Ba2GeAs2 (P21/c); r2SCAN+rVV10; barium 5p occupation number per atom 6.0; barium 5p band centre (filled states only, valence band top at zero) -13.36 eV; germanium 4s occupation number per atom 1.4; germanium 4s band centre (filled states only, valence band top at zero) -8.78 eV; germanium 4p occupation number per atom 2.8; arsenic 4s occupation number per atom 1.7
CsO6OsRu (Imma, #74); r2SCAN; oxygen 2p occupation number per atom 4.8; EF-referenced center of mass of the occupied O 2p partial DOS -4.14 eV